crystal & symmetry & case & functional & remark & result \\
\hline
silver(I) nitrate (AgNO$_{3}$) & R3c, no. 161 & C$_{\mathrm{O}}$ & HSE & - & transition level above valence band (0/-1) 2.23 eV; transition level below conduction band (0/-1) 1.35 eV \\
Cu$_{2}$ZnSiTe$_{2}$Se$_{2}$(111) & Fmm2, no. 42 & outermost layer a half-occupied layer of Zn, subsurface Te, from the bulk band edges & HSE & - & ionization energy 4.8 eV \\
ordered Cd$_{0.75}$Zn$_{0.25}$Se(100) & P$\bar{4}$3m, no. 215 & outermost layer a half-occupied layer of Cd, subsurface 2 Se, from the bulk band edges & HSE & - & electron affinity 4.2 eV \\
zinc-blende beryllium selenide & - & V$_{\mathrm{Be}}$ & r2SCAN with HSE06 band edges & further charges may be stable & zero phonon line (electron capture at charge -1) 1.76 eV; relaxation energy (electron capture at charge -1) 0.29 eV; mean phonon energy (electron capture at charge -1) 59 meV; lower bound on the Huang Rhys factor (electron capture at charge -1) 5.0; classical barrier to nonradiative capture (electron capture at charge -1) 1.83 eV; emission peak if radiative (electron capture at charge -1) 1.47 eV \\
chalcopyrite ZnGeP2 & I-42d & Li on Zn's site & HSE & - & transition level above valence band (0/-1) 0.03 eV; transition level below conduction band (0/-1) 1.86 eV \\
Mn0.25Co0.75Sn2 & I4/mcm & random alloy & r²SCAN & - & mixing energy 7.7 meV/atom; interaction parameter 0.123 eV per shared site; density 8.64 g/cm³; volume above Vegard's law 0.4 % \\
ordered Mg$_{0.5}$Zn$_{0.5}$O(110) & Pna2$_{1}$, no. 33 & outermost layer ZnO, subsurface MgO, from the bulk band edges & HSE & - & ionization energy 6.9 eV \\
FeGa4Al & I4/mcm & (101) surface, ending in half a plane of Ga2Al over Ga & r²SCAN & - & surface energy 1.1 J/m2 \\
thortveitite (scandium disilicate) & - & Sc$_{\mathrm{Si}}$, growth conditions most conducive to defect formation & r2SCAN with HSE06 band edges & - & formation energy with Fermi level at valence band top (charge +1) 3.40 eV; formation energy with Fermi level at valence band top (charge 0) 3.58 eV; formation energy with Fermi level at valence band top (charge -1) 4.85 eV \\
Ca2GeSiN4 & I-4 & - & r2SCAN with HSE06 band edges & - & n type limit below conduction band 2.18 eV \\
Be$_{2}$PN$_{3}$ & Cmc2$_{1}$, no. 36 & C$_{\mathrm{N}}$, Wyckoff site 4a, x = 0, y = 0.35, z = 0.86 & r2SCAN with HSE06 band edges & - & zero phonon line (electron capture at charge 0) 4.45 eV; relaxation energy (electron capture at charge 0) 0.87 eV; mean phonon energy (electron capture at charge 0) 103 meV; lower bound on the Huang Rhys factor (electron capture at charge 0) 8.4; classical barrier to nonradiative capture (electron capture at charge 0) 3.69 eV; emission peak if radiative (electron capture at charge 0) 3.58 eV \\
zirconium(IV) sulfide (ZrS$_{2}$) & R$\bar{3}$m, no. 166 & (0001) slab, outermost layer S, subsurface Zr, S and S, from the bulk band edges & HSE & - & electron affinity 5.3 eV \\
B-tantala & - & B$_{\mathrm{i}}$ & r2SCAN with HSE06 band edges & further charges may be stable & unpaired electrons (charge +3) 0.00; unpaired electrons (charge +2) 1 \\
Fe$_{3}$SnGe(0001) & R$\bar{3}$m, no. 166 & outermost layer a half-occupied layer of Sn, subsurface Fe$_{3}$Ge & r²SCAN & - & tensile surface stress averaged over directions 1.9 N/m \\
Na$_{3}$NdSc$_{2}$Te$_{6}$ & C2/m, no. 12 & Zr$_{\mathrm{Sc}}$ & r2SCAN+rVV10 with HSE06 band edges & - & unpaired electrons (charge +1) 0.00; unpaired electrons (charge 0) 1; unpaired electrons (charge -1) 2 \\
ordered SnTe$_{0.5}$Se$_{0.5}$(10$\bar{1}$1) & R3m, no. 160 & outermost layer Sn, subsurface Se & r2SCAN+rVV10 & - & work function 4.0 eV \\
ordered Na$_{0.5}$Li$_{0.5}$AlTe$_{2}$ & I$\bar{4}$2m, no. 121 & - & r2SCAN+rVV10 & - & nearest neighbours (Al–Te) 2.64 Å; nearest neighbours (Li–Te) 2.79 Å; nearest neighbours (Na–Te) 2.95 Å \\
SrSi$_{7}$N$_{10}$ & Pc, no. 7 & V$_{\mathrm{Sr}}$ & r2SCAN with HSE06 band edges & - & unpaired electrons (charge -1) 1; unpaired electrons (charge -2) 0.00 \\
Ni2TiO4 & Fd-3m & (110) surface, ending in half a plane of NiO2 over NiTiO2 & r2SCAN+U & - & moment within spheres of topmost atoms (Ni) 1.62 μB \\
V$_{3}$B$_{4}$(112) & Immm, no. 71 & outermost layer B, subsurface VB & r²SCAN & - & surface energy 3.0 J/m2 \\
Rb$_{2}$Se$_{2}$ & P$\bar{6}$2m, no. 189 & O$_{\mathrm{Se}}$, Wyck. 2e, frac. coords [0, 0, 0.3] & r2SCAN+rVV10 with HSE06 band edges & - & zero phonon line (electron capture at charge +1) 1.27 eV; relaxation energy (electron capture at charge +1) 0.69 eV; emission peak if radiative (electron capture at charge +1) 0.58 eV; emission width at 300 K (electron capture at charge +1) 0.48 eV \\
MgPtAl & Pnma & (001) surface, ending in Mg over Pt & r²SCAN & - & tensile surface stress averaged over directions 0.0 N/m \\
InSbSeS$_{2}$ & P2$_{1}$/m, no. 11 & - & r2SCAN+rVV10 & - & energy above hull 123 meV/atom; cohesive energy 3.28 eV/atom; density 4.80 g/cm³; formation energy with spin-orbit coupling -0.412 eV/atom \\
Ta2BSe2 & R-3m & - & r2SCAN+rVV10 & - & layer strain when freed 0.0 %; layer spacing in the crystal 9.04 Å; shortest contact between layers 3.70 Å \\